Simulation summary

Formula; Space group; Case; Theory; Remark; Elastic Debye temperature θ_D [K]
Ba₃CdO₄; Cmmm, orthorhombic; -; PBEsol; -; 250.0
CuAlS₂; P4₂/m, tetragonal; -; WC; doubtful: it relaxed to a cell whose proportions differ from the given one's by over 8%; 200.8
Ta₅Rh; Cmmm, orthorhombic; -; PBEsol; -; 284.9
Sr3As2; R-3c; -; PET-OMat-S (machine-learned potential); -; 196.8
PtPdAuGa; P4mm, tetragonal; -; PBEsol; -; 239.9
GdLu5N6; C2/m; -; PBEsol; -; 488.1
Ag2MgSnSTe3; Cc; on the lattice of Ag2CdSnSTe3; r2SCAN; -; 171.7
FrAg₂CuTe₂; C2/m, monoclinic; on the lattice of FrAg2CuSe2; HSE06; -; 113.9
TiPtAl₂; P4/mmm, tetragonal; -; r2SCAN; -; 385.1
Sn2Si11C; Imm2; -; PET-OMat-S (machine-learned potential); -; 459.3
Fe₂Mn; Cmcm, orthorhombic; -; PBEsol; -; 663.7
ordered RuSi₀.₅Ge₀.₅; P2₁, monoclinic; -; r2SCAN; -; 457.7